Simulation summary

1. Co₂Pt₂NiAl, slab model of the (110) surface, about 8 Å thick: DFT-PBEsol E_vac − EF 5.1 eV
2. Mg₂TaN₃ (C2/c): vdW-DF-C09 hole effective mass mh* harmonically averaged over directions 0.591 m_e